Computed values

compound; symmetry; case; method; calculated Eg [eV]
BiSb; P2/m; 1 + 1 superlattice; PBEsol; 0.00